Simulation summary

With LAK on r²SCAN geometries, we obtain for an O atom (bonded to 2 In and 1 Ga at 1.85 to 2.12 Å) in amorphous In-Ga-Zn oxide (In:Ga:Zn = 1:2:1) (defect-free, quenched sample 5) (remark: such values missed their lab check; a learned potential made the glass) a C_Q(¹⁷O) of -3.20 MHz. Calculations on Re diffusion by exchange with a vacancy in osmium (Os) (space group P63/mmc, #194) (occupying the Os lattice site, associated with a missing Os atom) with RPBE on r²SCAN geometries (remark: the same calculation in r2SCAN missed its lab check on differences between solutes) yield an Ea for diffusion, equilibrium cv of 6.11 eV and a diffusion activation energy at constant vacancy concentration of 3.03 eV.